In2Ir2Mg3 [R-3m] | DFT (r2SCAN) | real part of the relative permittivity at 633 nm: -2.8 | ε2 at 633 nm: 18
Ca2Ni3IrSi4 [P-4m2] | DFT (r2SCAN) | bare conduction-electron plasma energy Ep: 4.35 eV | unscreened plasma energy (minimum over polarisation directions): 2.48 eV | lowest plasmon energy: 17.45 eV | localised surface plasmon Q factor (−ε1/ε2) for 633 nm light: 0.34 | fraction of incident sunlight absorbed by an opaque specimen: 39 % | daylight transmission at 10 nm thickness: 31 %
AuNiMg2 [P4/mmm] | DFT (r2SCAN) | CIELAB lightness L*: 85 | CIELAB a*: 2 | colour coordinate b*: -3 | CIE 1976 a,b chroma: 4
Hf2TaAg [P4/mmm] | DFT (r2SCAN) | magnitude of CQ(Ta): 956 MHz | position of the highest-frequency peak in the tantalum NQR spectrum: 205 MHz | principal EFG component Vzz at the Ag site: -5.28 ×10²¹ V/m² | ηQ(Ag): 0.00
Ag4Zn [Immm] | DFT (r2SCAN) | CIELAB lightness L*: 94 | CIELAB a*: 0.00 | colour coordinate b*: 7 | CIE 1976 a,b chroma: 7
Y(HF)(BF4)2F [P21/m] | hybrid DFT (HSE06) | calculated E_gap: 10.3 eV
η-Fe2W4C | DFT (r2SCAN) | average volume per atom: 13 Å3/atom
Sr3Th2ZrP6 [C2/m] | r2SCAN+rVV10 | CBM effective mass: 0.26 mₑ
Mn2CdBr6 [C2/m] | r2SCAN+U+rVV10 | Cd 4d orbital occupancy per atom: 10 | mean energy of the filled cadmium 4d states measured from the valence band edge: -7.53 eV | Mn 3d orbital occupancy per atom: 5.2 | mean energy of the filled manganese 3d states measured from the valence band edge: -3.21 eV | Br 4p orbital occupancy per atom: 5.6 | mean energy of the filled bromine 4p states measured from the valence band edge: -2.09 eV
Cu2Y3 [Cmmm] | DFT (r2SCAN) | E_form: -0.2 eV atom⁻¹
Pt3La4Te [P6_3/mmc] | DFT (r2SCAN) | real part of the relative permittivity at 633 nm: -8.9 | ε2 at 633 nm: 11
NpFeCdO6 [P4_2nm] | r2SCAN+U shifted to the HSE06 gap | calculated optical absorption onset relative to Eg: 0.05 eV | photon energy hν at the 10 per micron onset of direct absorption: 3.15 eV | α_direct at λ = 589 nm: 0.00 per μm | η_max of an ideal 0.5 μm thick solar cell (direct transitions only): 12.2 %